DD-RSH-CAM gives SnO in No. 186 a calculated band gap of 2.07 eV. In experiments on SnO (P4/nmm), the band gap is 0.7 eV (indirect, optical absorption).